At the transition-state theory on r2SCAN+rVV10 level, the etch step (*O)SiF3 + HF(g) + MeOH(g) → *OH + CH3OH(g) + SiF4(g) (HF breaking the last Si-O back bond, with MeOH as the proton's relay; once the site has reacted with 1 HF) on α-quartz SiO2(0001) with 9.7 geminal silanols per nm² (1.44 nm² cell) (remark: this method missed its lab check on barriers; the products lie above the transition state) shows a log10 of the rate constant of crossing the barrier in s⁻¹ (from the adsorbed state, 25 °C) of -6.6, a log10 of the rate constant of crossing the barrier in s⁻¹ (from the adsorbed state, 250 °C) of 0.4 and a log10 of the rate constant of crossing the barrier in s⁻¹ (from the adsorbed state, 600 °C) of 4.1.
At the transition-state theory on rev-vdW-DF2//r2SCAN+rVV10 level, the etch step (*Ge)2(*GeH)Ge(OH) + H2O(g) + H2O(g) → (*Ge)(*GeH)Ge(OH)2 + *GeH + H2O(g) (H2O breaking the Ge-Ge back bond, with a second H2O as the proton's relay) on Ge(100)-(2×1), with one H on each dimer atom (1.28 nm² cell) (remark: r2SCAN+rVV10 missed its lab check on barriers) shows a log10 of the rate constant of crossing the barrier in s⁻¹ (from the adsorbed state, 25 °C) of -15.8, a log10 of the rate constant of crossing the barrier in s⁻¹ (from the adsorbed state, 250 °C) of -4.1 and a log10 of the rate constant of crossing the barrier in s⁻¹ (from the adsorbed state, 600 °C) of 2.1.